With GGA-PBE, we obtain for NiFe(11-20) [No. 166] (7.4-Å-thick slab) a density of electronic states g(E) within roughly 0.2 eV on either side of the Fermi level of 1.030 states/eV per atom, a spin polarization near the Fermi level of -67.45 % and a largest atomic spin magnetic moment of 2.917 μ_B.
Calculations on RhPd [No. 166] with GGA-PBEsol yield a density of electronic states g(E) within roughly 0.2 eV on either side of the Fermi level of 1.704 states/eV per atom and an average Fermi velocity of 3.347 10⁵ m/s.
Calculations on Ni₃Sn₂Sb₂(001) [No. 12] (15.3-Å-thick slab) with r²SCAN yield a density of electronic states g(E) within roughly 0.2 eV on either side of the Fermi level of 0.471 states/eV per atom.
Calculations on a (0001) film of HfSn2 (about 13 Å thick, with In for the outermost Sn) with GGA-PBEsol yield a density of electronic states g(E) within roughly 0.2 eV on either side of the Fermi level of 0.622 states/eV per atom.
With GGA-PBEsol, we obtain for Co₂NiSi₆(10-10) [No. 164] (13.1-Å-thick slab) a density of electronic states g(E) within roughly 0.2 eV on either side of the Fermi level of 0.368 states/eV per atom.
With PBE+D3(BJ), we obtain for ZnSnAsSb [R3m] (remark: doubtful) a density of electronic states g(E) within roughly 0.2 eV on either side of the Fermi level of 0.049 states/eV per atom.
With GGA-PBEsol, we obtain for TaNbCP [No. 187] a density of electronic states g(E) within roughly 0.2 eV on either side of the Fermi level of 0.494 states/eV per atom, an average Fermi velocity of 4.975 10⁵ m/s, a VRH shear modulus G of 48.72 GPa, a VRH-averaged elastic modulus E of 134.6 GPa, an elastic tensor component C11 of 245.3 GPa and an elastic tensor component C12 of 222.8 GPa.
With PBE+D3(BJ), we obtain for yuanjiangite (AuSn) a density of electronic states g(E) within roughly 0.2 eV on either side of the Fermi level of 0.318 states/eV per atom and an average Fermi velocity of 11.40 10⁵ m/s.